## Ti₂Y₂Si₂C in #139
r²SCAN results
D(E_F): 0.46 per eV per atom

## Sr-Ca-Pd compound SrCa₄Pd₂ in #11
r²SCAN results
D(E_F): 0.49 per eV per atom

## calcium hafnium titanium arsenide (Ca₃Hf₂TiAs₆) in #12
r²SCAN results
D(E_F): 0.15 per eV per atom

## VFe2Ru in F-43m
r²SCAN results
D(E_F): 0.36 per eV per atom